pyrite-type ZnSe2 (110) surface, 8.8 Å film by PBE+D3(BJ) -> electron affinity 4.23 eV
ordered Al0.75Ga0.25P (010) surface in Cm, 3.9 Å film by PBE0@PBE -> electron affinity 3.16 eV